[r²SCAN+rVV10] isolated Cu adatom on Cu(111) with 0.25 ML of In substituted into the surface layer (remark: the added element's arrangement is assumed): distance to the closest Cu atom at the energetically most favorable site = 2.36 Å, zad − z_top(clean) at the lowest-energy site = 1.01 Å, net Bader charge at the lowest-energy adsorption site = -0.03 e, adatom local spin magnetic moment, magnitude, by Hirshfeld analysis at the energetically most favorable site = 0.00 Bohr magnetons